aluminium titanate in C2/c, No. 15
functional: r2SCAN
E_f: -3.3 eV per atom
measured: Al2TiO5 (Cmcm): formation enthalpy = -2625.5 kJ/mol (298 K)